With DFT-r2SCAN, we obtain for Ta3Pt5 in P4/mmm an absorption of a small sphere in water (400 to 700 nm) of 6.5 μm²/μm³ and an absorption of a small sphere in water (700 to 1350 nm) of 5.4 μm²/μm³.
With DFT-r2SCAN, we obtain for MnRh3Al2 in P-3m1 an absorption of a small sphere in water (400 to 700 nm) of 15 μm²/μm³ and an absorption of a small sphere in water (700 to 1350 nm) of 6.1 μm²/μm³.